Zr5Rh4Pd (#123) by DFT (r2SCAN) -> mean Bader charge (Zr) 1.57 e, mean Bader charge (Rh) -1.60 e, mean Bader charge (Pd) -1.45 e
Y2Ir4ZnGa3 (#115) by DFT (r2SCAN) -> mean Bader charge (Y) 1.88 e, mean Bader charge (Ir) -1.34 e, mean Bader charge (Zn) 0.32 e, mean Bader charge (Ga) 0.43 e
Ca3Mg7Ga4 (C2/m) by DFT (r2SCAN) -> mean Bader charge (Ca) 1.33 e, mean Bader charge (Mg) 1.14 e, mean Bader charge (Ga) -2.99 e
Sr2ScGaSe5 (#36) by r2SCAN+rVV10 -> mean Bader charge (Sr) 1.52 e, mean Bader charge (Sc) 1.81 e, mean Bader charge (Ga) 1.05 e, mean Bader charge (Se) -1.18 e
ethylene glycol (C2H6O2) by r2SCAN+rVV10 -> mean Bader charge (C) 0.51 e, mean Bader charge (H) 0.23 e, mean Bader charge (O) -1.21 e
TaS2 (tantalum(IV) sulfide) (#166) by r2SCAN+rVV10 -> mean Bader charge (Ta) 1.97 e, mean Bader charge (S) -0.98 e
BiPoCl (#156) by r2SCAN+rVV10 -> mean Bader charge (Bi) 0.89 e, mean Bader charge (Po) -0.19 e, mean Bader charge (Cl) -0.70 e
La2YZrP4 (#10) by DFT (r2SCAN) -> mean Bader charge (La) 1.63 e, mean Bader charge (Y) 1.83 e, mean Bader charge (Zr) 1.88 e, mean Bader charge (P) -1.74 e
CaS (calcium sulphide) (#194) by DFT (r2SCAN) -> mean Bader charge (Ca) 1.51 e, mean Bader charge (S) -1.51 e
FeC6N6H4 (#14) by r2SCAN+rVV10 -> mean Bader charge (Fe) 1.06 e, mean Bader charge (C) 0.94 e, mean Bader charge (N) -1.52 e, mean Bader charge (H) 0.61 e
YNi4CuSn2 (R-3m) by DFT (r2SCAN) -> mean Bader charge (Y) 1.69 e, mean Bader charge (Ni) -0.50 e, mean Bader charge (Cu) 0.01 e, mean Bader charge (Sn) 0.15 e
Cs2AgVBr6 (#225) by r2SCAN+U+rVV10 -> mean Bader charge (Cs) 0.86 e, mean Bader charge (Ag) 0.59 e, mean Bader charge (V) 1.63 e, mean Bader charge (Br) -0.65 e